Computed values

Crystal  Symmetry  System  Functional  Largest Ti–ligand distance in the first coordination shell [angstrom]  Average lateral strain [%]
Ti4GeN2  Cmcm  +1.5% uniaxial strain along [100]  DFT (r2SCAN)  2.213  -0.454